Simulation summary

Formula & Space group & Theory & Bulk modulus B$_0$ [GPa] \\
\hline
hexagonal Mg$_3$Y$_3$CuGe$_2$ & P$\bar{6}$2m, hexagonal & PBEsol & 73 \\